DFT results

PBE predicts that ZrTi3S6O2 (space group #38) (remark: doubtful: the cell and its end members may not have kept one structure) has an excess enthalpy over a mechanical mixture of Cmmm ZrTi3O8 and Cmmm ZrTi3S8 of 82.04 meV atom⁻¹.